Calculated properties

| formula | symmetry | system | theory | result |
|---|---|---|---|---|
| B11 AgTi(100) surface | - | 5.8 Å slab | GGA-PBE | electronic DOS in a window of about ±0.2 eV centered on the Fermi energy 1.126 states/eV per atom |
| W2MoS6 | Cm | neutral H interstitial, 36-atom cell | rVV10 | maximum host-atom displacement 0.043 Å |
| Zn2SeTe(11-20) surface | P3m1 | 8.4 Å slab | HSE06@PBE | conduction band minimum below the vacuum level 3.3 eV |
| osbornite (TiN) | - | - | WC | electronic DOS in a window of about ±0.2 eV centered on the Fermi energy 0.423 states/eV per atom; Fermi velocity averaged over the Fermi surface 7.058 10⁵ m/s |
| NbTaCN | P3m1 | point defect O_i⁰, 36-site supercell | r²SCAN | maximum host-atom displacement 0.152 Å |
| TiMoSe2Te2 | P-6m2 | neutral Mo vacancy, 24-atom cell | LDA | electronic DOS in a window of about ±0.4 eV centered on the Fermi energy 0.855 states/eV per atom |
| CuPt-ordered In2PAs(11-20) surface | - | 4.2 Å slab | GGA-PBE | E_vac − E_VBM 5.3 eV |
| GaCuS2 | Pmn2_1 | point defect V_Cu⁰, 32-site supercell | r2SCAN+SOC | electronic DOS in a window of about ±0.4 eV centered on the Fermi energy 0.121 states/eV per atom |